Simulation summary

PBEsol predicts that LiRuBr4 in I-4 has an elastic stiffness coefficient c11 of 10.81 GPa, an elastic stiffness coefficient c12 of 6.29 GPa, an elastic stiffness coefficient c13 of 9.36 GPa, an elastic stiffness coefficient c33 of 21.88 GPa and an elastic stiffness coefficient c44 of -4.82 GPa.
PBEsol+DMFT gives Mn1 Ni5 in Cmmm (+1.12% shear strain between [100] and [010]) a maximum PM-phase persistent d-shell moment of 3.485 Bohr magnetons and a maximum equal-time d-shell moment of 3.658 Bohr magnetons.
HSE06 gives Ni1 Ti2 in I4/mmm (remark: without LO-TO splitting) a highest-frequency Γ mode without LO–TO splitting of 344 cm⁻¹.
PBEsol predicts that Ti4 W1 in C2/m (remark: without LO-TO splitting) has a highest-frequency Γ mode without LO–TO splitting of 228 cm⁻¹.